{"compound": "RuCl2(CO)3 on Si/Ru(0001) at an Si precoverage of 12.6 atoms/nm²", "system": "1.59 nm² surface supercell", "method": "rev-vdW-DF2", "remark": "this method missed its lab check on clean surfaces; the surface itself rearranges; an adsorbed state may be short-lived; it may split as it lands; the layer has a lower arrangement that the search missed; the search may have missed a lower arrangement of the layer", "adsorption energy (negative values indicate binding) [eV]": -3.16}
{"compound": "SiMe3Cl adsorbed on amorphous Ta2O5 with 4.7 OH per nm²", "system": "coverage 0.79 per nm², intact", "method": "HSE06-D3//r2SCAN+rVV10", "remark": "not checked against measurements; one small patch, and a learned potential made the glass; the surface is metastable, as it has a lower form; at best metastable, as a reacted form is lower in r2SCAN+rVV10", "E_ads (negative for stable adsorption) [eV]": -1.01}
{"compound": "adsorbed Si2Cl6 on bare Ni(111)", "system": "non-dissociative adsorption, θ = 1.20 nm⁻²", "method": "rev-vdW-DF2", "remark": "the same calculation in r2SCAN+rVV10 missed its lab check; at best metastable, as a reacted form is lower in r2SCAN+rVV10", "E_ads (negative for stable adsorption) [eV]": -0.60}
{"compound": "N2O on Cl/Mo(110) at an Cl precoverage of 8.9 atoms/nm²", "system": "1.12 nm² surface supercell", "method": "r2SCAN+rVV10//rev-vdW-DF2", "remark": "the same calculation in rev-vdW-DF2 missed its lab check on clean surfaces; the layer rearranges into a higher form than its reference, and a lower one may exist; an adsorbed state may be short-lived", "adsorption energy (negative values indicate binding) [eV]": -1.25}
{"compound": "Ta(NtBu)(NEt2)3 adsorbed on bare β-Si3N4(0001)", "system": "non-dissociative adsorption, θ = 0.67 nm⁻²", "method": "RPBE-D3//r2SCAN+rVV10", "remark": "not checked against measurements; the surface is metastable, as it has a lower form", "E_ads (negative for stable adsorption) [eV]": -3.58}
{"compound": "Mo(CO)6 adsorbed on Si-terminated tetragonal MoSi2(112) precovered with 4.8 CH3 per nm²", "system": "1.65 nm² cell", "method": "optB88-vdW//rev-vdW-DF2", "remark": "the same calculation in rev-vdW-DF2 missed its lab check on clean surfaces", "adsorption energy (negative values indicate binding) [eV]": -0.48}
{"compound": "SiMe4 adsorbed on bare hexagonal La2O3(0001)", "system": "coverage 0.83 per nm², intact", "method": "HSE06-D3//r2SCAN+rVV10", "remark": "not checked against measurements", "E_ads (negative for stable adsorption) [eV]": -0.68}
{"compound": "SiBr4 precursor or reactant on an unpassivated monoclinic HfO2(-111) surface", "system": "non-dissociative adsorption, θ = 0.76 nm⁻²", "method": "HSE06-D3//r2SCAN+rVV10", "remark": "not checked against measurements; at best metastable, as a reacted form is lower in r2SCAN+rVV10; a bond of the surface opens", "E_ads (negative for stable adsorption) [eV]": -1.71}
{"compound": "Al(CH3)2Cl/RuAl(100) (Al termination, CO precoverage 11.2 nm⁻²)", "system": "1.07 nm² surface supercell", "method": "optB88-vdW//rev-vdW-DF2", "remark": "the same calculation in rev-vdW-DF2 missed its lab check on clean surfaces", "adsorption energy (negative values indicate binding) [eV]": -0.46}
{"compound": "atomic I adsorbed on Ru/Si-terminated CsCl-type RuSi(110) precovered with 16.5 Ru per nm²", "system": "0.97 nm² surface supercell", "method": "r2SCAN+rVV10//rev-vdW-DF2", "remark": "the same calculation in rev-vdW-DF2 missed its lab check on clean surfaces; the program warned about an electronic state", "adsorption energy (negative values indicate binding) [eV]": -4.22, "adsorption energy penalty vs. the clean surface (positive = weaker binding) [eV]": -1.44}
{"compound": "CF2 adsorbate on a substrate-free MoSe2 monolayer", "system": "non-dissociative adsorption, θ = 0.66 nm⁻²", "method": "HSE06-D3//r2SCAN+rVV10", "remark": "not checked against measurements", "E_ads (negative for stable adsorption) [eV]": -0.19}
{"compound": "acetic acid adsorbed on GaAs(100)-(2×2), ending in As-S pairs", "system": "non-dissociative adsorption, θ = 0.78 nm⁻²", "method": "rev-vdW-DF2//r2SCAN+rVV10", "remark": "not checked against measurements", "E_ads (negative for stable adsorption) [eV]": -0.65}
{"compound": "Hf(NMe2)4 adsorbed on Ge(111), with one H on each top Ge atom", "system": "coverage 0.80 per nm², intact", "method": "rev-vdW-DF2//r2SCAN+rVV10", "remark": "not checked against measurements", "E_ads (negative for stable adsorption) [eV]": -0.53}
{"compound": "InMe3 adsorbed on zinc-blende ZnS(110), with one H2S for each top Zn, a third of them split into SH and H", "system": "non-dissociative adsorption, θ = 0.82 nm⁻²", "method": "r2SCAN+rVV10", "remark": "not checked against measurements", "E_ads (negative for stable adsorption) [eV]": -0.86}
{"compound": "SiHCl3 adsorbed on Si0.5Ge0.5(100), with OH on each dimer's Si and H on its Ge, on alternate sides of the row", "system": "coverage 0.82 per nm², intact", "method": "ωB97M-V//r2SCAN+rVV10", "remark": "not checked against measurements; one random arrangement of the alloy; at best metastable, as a reacted form is lower in r2SCAN+rVV10", "E_ads (negative for stable adsorption) [eV]": -0.52}
{"compound": "MoF6* on Si-terminated Mo3Si(110) precovered with 8.9 Si*/nm²", "system": "1.35 nm² surface supercell", "method": "optB88-vdW//rev-vdW-DF2", "remark": "the same calculation in rev-vdW-DF2 missed its lab check on clean surfaces", "adsorption energy (negative values indicate binding) [eV]": -1.93, "adsorption energy penalty vs. the clean surface (positive = weaker binding) [eV]": 0.30}